Calculated properties

1. an SnS-type monolayer of PbGeSSe (Ge and S above, Pb and Se below), relaxed from a polar start: DFT-PBEsol (remark: not checked against measurements) Z$_{eff}$ per metal atom over its polar displacement 4.1 e
2. an SnS-type monolayer of PbGeS2 (Ge and S above, Pb and S below), relaxed from a polar start: r2SCAN+rVV10 (remark: not checked against measurements; another form is lower than the polar one) Z$_{eff}$ per metal atom over its polar displacement 4.2 e